We ran ωB97X-D3(BJ) on gaseous InCl2(AsH3) (name: (arsine)dichloroindium) and found that its Hirshfeld charge on the In atom is 0.36 e, its Hirshfeld charge on each Cl atom is -0.31 e, its Hirshfeld charge on the arsine ligand is 0.26 e, its Hirshfeld spin population on the In atom is 0.69, its Hirshfeld spin population on each Cl atom is 0.12 and its Hirshfeld spin population on the arsine ligand is 0.07.
When aqueous-phase rupture of the Zr–N linkage in ZrF3-NHZr(OH)3, a molecular model of surface-oxidised zirconium nitride, by H2O2 whose O–O bond stays unbroken (3 extra explicit H2O, [etchant] = 1 M, incoming ligand coordinates to the metal first) is calculated with ωB97M-V/C-PCM//B3LYP-D4 (remark: this method missed its lab check; the metal has fewer neighbors than in many solids, so may react far more easily than its film; the metal may hold too few waters; ωB97M-V's barriers on metals are below measured ones; forms with a further bridge, which can be much lower, were left out), the Gibbs energy barrier at 25 °C (largest rise from the reactants or any minimum reached first) is 53.9 kJ/mol and the log10 of the Eyring rate per bond in s⁻¹ (25 °C, 1 mol/L of etchant) is 3.4.
When gaseous MoCp2(NH2) (name: amidobis(cyclopentadienyl)molybdenum) is calculated with ωB97M-V//ωB97X-D3(BJ), the change in the cation's energy on relaxing from the neutral's geometry is -0.22 eV.
When an O vacancy near the interface of amorphous Al2O3 on amorphous InGaZnO4 (0.6 Å into the amorphous Al2O3 from interface 1) is calculated with r2SCAN meta-GGA (remark: one site in one model; shallow levels aren't counted; a lower structure may be missing), the stable charge across the gap of amorphous InGaZnO4 is 2 e.
When the dissociation of adsorbed SiH(CH3)3 into adsorbed Si(CH3)3 and H on Cu(111) is calculated with rev-vdW-DF2, the Si-H distance in the transition state (breaking bond) is 1.89 Å, the magnitude of the transition state's imaginary frequency (rigid slab) is 264 cm-1, the net Bader charge on the adsorbate in the transition state is 0.02 e and the zero-point correction to the forward barrier is -0.07 eV.
When O interstitial migration in aluminum (path: the lowest for long-range travel) is calculated with RPBE, the migration barrier is 1.01 eV.
We ran DD-PBE0 on HSE06 geometries on an Al–N defect pair (Al_Hf–N_O) in monoclinic hafnia (charge +1, spin 1/2, on the O site with 3 Hf at a mean 2.08 Å, about C1 symmetry, nucleus: O with 1 N at 1.37 Å and 2 Hf at 2.06 to 2.18 Å, 1.37 Å from the atom with the most spin) (remark: this charge is never the stable one) and found that its isotropic ¹⁷O hyperfine coupling a is -16.9 MHz, its axial ¹⁷O hyperfine coupling b (A∥ = a + 2b) is -30.5 MHz, its quadrupole coupling eQVzz/h of ¹⁷O is -10.7 MHz and its net spin on the atom (in its Voronoi cell) is 0.167 electrons.
We ran HSE06 on r2SCAN geometries on an O atom (bonded to 2 In and 1 Ga; 3.67 Å from the defect) at interstitial H (charge -1; as a hydroxyl; nearest metals Ga at 2.5 Å, In at 2.6 Å, Ga at 2.6 Å, In at 2.8 Å and Ga at 2.9 Å) in amorphous InGaO_x (In/Ga = 1/2) (remark: such values missed their lab check; a learned potential made the glass; metals trap two of the electrons, and in HSE06 such forms are almost never as stable as charge +1; includes a lasting rearrangement of the glass) and found that its quadrupole coupling C_Q of ¹⁷O is 5.02 MHz.
When OH⁻-mediated Ga–Sb bond scission in the GaSb model cluster Ga(OH)2(H2O)-SbH2 in water (reactants plus 3 explicit H2O, etchant conc. 1 M, hydrolysis route) is calculated with ωB97M-V/C-PCM//B3LYP-D4 (remark: this method missed its lab check; the change with temperature is unreliable; the metal has fewer neighbors than in many solids, so may react far more easily than its film; the metal may hold too few waters; ωB97M-V's barriers on metals are below measured ones), the log10 of the Eyring rate per bond in s⁻¹ (80 °C, 1 mol/L of etchant) is 1.8.
When a Ga-on-N antisite in gallium nitride (charge +1, spin 3/2, about C3v symmetry, nucleus: Ga with 3 N at 1.92 Å and 1 Ga at 2.34 Å, 2.34 Å from the atom with the most spin) is calculated with PBEsol on HSE06 geometries, the quadrupole coupling eQVzz/h of ⁶⁹Ga is 35.2 MHz and the net spin on the atom (in its Voronoi cell) is 0.177 electrons.
When Cl-doped amorphous In-Zn-O (one Cl_O, In:Zn = 1:1) (for E_F at the conduction band minimum and ½Cl2 and ½O2 reservoirs, at the oxygen site formerly bound to indium at 2.08, 2.12 and 2.15 Å) is calculated with HSE06 hybrid DFT (remark: a learned potential made the glass; not checked against measurements; one site in one model; may include the glass's own relaxation), the formation energy (charge -1) is 2.43 eV.
We ran r2SCAN-D4//ωB97X-D3(BJ) on the reaction PClBr2(g) → PClBr(g) + Br(g) (remark: not checked against measurements) and found that its bond dissociation energy at 0 K is 2.60 eV.
When the Ar + Ba system (two neutral atoms in free space) (lowest-energy state found, classical scattering from the repulsive branch, as a function of c.m. collision energy) is calculated with scalar-relativistic LDA (remark: not checked against measurements), the momentum-transfer cross section (at 100 eV) is 5.08 Å², the momentum-transfer cross section (at 300 eV) is 2.95 Å², the momentum-transfer cross section (at 1000 eV) is 1.43 Å² and the momentum-transfer cross section (at 3000 eV) is 0.699 Å².
When an O atom (bonded to 2 Mo at 2.15 to 2.27 Å and 2 Hf at 2.17 to 2.21 Å; 1.6 Å into the monoclinic HfO2(010) from the electrode's outer plane) in a stack of monoclinic HfO2(010) between Mo(110) electrodes is calculated with r2SCAN ΔSCF (remark: atoms' shifts narrowly missed their lab check; one small model of the interface; the oxide's binding energies are probably too high), the core-level O 1s binding energy (from the Fermi level, calibrated to one measured line) is 530.83 eV.
When Al at the Σ11 (113)[1-10] symmetric tilt grain boundary in fcc Ir (substituting for Ir, 2.72 solute atoms per nm²) is calculated with LAK + Landauer transport (remark: the same calculation in r2SCAN missed its lab check on pure metals' clean boundaries; may not be converged), the specific resistance added to the clean boundary's is 0.199 fΩ m², the specific resistance is 0.497 fΩ m², the mean electron reflection probability is 49.9 % and the Landauer conductance per area is 1.005 ×10¹⁵ S/m².
When an O vacancy holding one H in amorphous In-Ga-Zn oxide (In:Ga:Zn = 1:3:2) (Fermi level at the conduction band minimum, against ½O2 and ½H2) is calculated with HISS (remark: a learned potential made the glass; not checked against measurements), the standard deviation over sites of the formation energy (charge +1) is 0.53 eV.
When the reaction Si-H* + PCl3 → Si-Cl* + PHCl2 on H/Si0.5Ge0.5(100)-(2×1) (two H per dimer, one on each atom) (A = 1.22 nm², P = 10 Pa) is calculated with transition-state theory on HSE06-D3(BJ)//r2SCAN+rVV10 (remark: r2SCAN+rVV10 missed its lab check on sticking probabilities; one random arrangement of the alloy; the saddle covers only part of the step; with estimated vibrations), the log10 of the net rate per site in s⁻¹, ignoring competing reactions (150 °C) is -11.1, the log10 of the net rate per site in s⁻¹, ignoring competing reactions (250 °C) is -9.0, the log10 of the net rate per site in s⁻¹, ignoring competing reactions (350 °C) is -7.5 and the log10 of the net rate per site in s⁻¹, ignoring competing reactions (450 °C) is -6.4.
We ran ωB97M-V/SMD//B3LYP-D4 with no outer waters on the aqueous equilibrium [Fe(H2O)6]³⁺ + C3H3NS ⇌ [Fe(C3H3NS)(H2O)5]³⁺ + H2O (ligand, in any protonation state: thiazole) (remark: this method missed its lab check; the method's mean absolute error on like measurements is 8.1 log units) and found that its log10 of the binding constant at 25 °C is 1.4 and its standard Gibbs energy of reaction at 25 °C is -7.7 kJ/mol.
We ran detailed balance with unit sticking on r2SCAN+rVV10//rev-vdW-DF2 on HN(CH3)2 adsorbed on Si-terminated PtSi(011) (axes b < a < c) (remark: the same calculation in rev-vdW-DF2 missed its lab check on binding energies) and found that its log10 of the desorption rate constant in s⁻¹ (200 °C) is -2.3, its log10 of the desorption rate constant in s⁻¹ (300 °C) is 1.0 and its log10 of the desorption rate constant in s⁻¹ (400 °C) is 3.3.
We ran PBE0-D3(BJ)//ωB97X-D3(BJ) on the gas-phase dissociative ionization e⁻ + WOF4(NHMe2) → WF4(NHMe2) + O⁺ + 2 e⁻ (remark: not checked against measurements) and found that its thermochemical threshold energy at 0 K is 20.91 eV.
When a free-standing Hf0.5Zr0.5O2 slab (parent phase: monoclinic P21/c, orientation: (010), cation layers: 6) (2 H2O adsorbed on each side of the slab per 27 Å² cell, alternating Hf and Zr cation planes) is calculated with r2SCAN+rVV10 (remark: this method missed its lab check), the surface energy (mean of both faces, relative to the crystal and free H2O at 0 K) is -0.16 J/m² and the energy change from the bare film (per H2O taken up, negative if favorable) is -1.534 eV.
We ran HSE06 hybrid DFT on Cu incorporated on the Si sublattice in alpha-quartz silica (P3221) (charge 0, spin 3/2, about C2 symmetry, nucleus: Cu with 4 O at 1.78 to 1.79 Å, part of the defect and with the most spin) (remark: transition-metal guests' couplings missed their lab check; much of the isotropic part may be the PAW potential's error; the orbital term is left out, and may be large) and found that its principal ⁶³Cu hyperfine value (smallest in size) is -277 MHz, its principal ⁶³Cu hyperfine value (middle in size) is -290 MHz, its principal ⁶³Cu hyperfine value (largest in size) is -298 MHz and its core-polarization part of the isotropic ⁶³Cu hyperfine coupling is -110 MHz.
When the gas-phase reaction TiCp2Cl2 + HF → TiCpFCl2 + CpH is calculated with CCSD(T)//PBE0-D3(BJ) (remark: not checked against measurements; the barrier from the reactants' complex may be much higher), the activation enthalpy at 298 K (one step, from separated reactants) is 147.0 kJ/mol.
We ran PBEsol ΔSCF on HSE06 geometries on a Si atom (bonded to 1 H at 1.55 Å and 3 O at 1.60 to 1.63 Å; bonded to the added H; 0.8 Å into the amorphous SiO2 from the interface) at an O vacancy with added 2 H (charge +2; 0.1 Å into the monoclinic HfO2 from the interface) in a stack of HfO2 (monoclinic, (001) orientation) on SiO2 (amorphous) (remark: atoms' shifts narrowly missed their lab check; one small model of the interface; the frozen core made Si's shifts 12% too large in test molecules) and found that its core-level Si 2p binding-energy shift (relative to the mean line inside the amorphous SiO2 without the defect) is 0.48 eV, its initial-state part of the Si 2p shift (relative to the mean line inside the amorphous SiO2 without the defect) is 1.14 eV and its final-state (screening) part of the Si 2p shift (relative to the mean line inside the amorphous SiO2 without the defect) is -0.66 eV.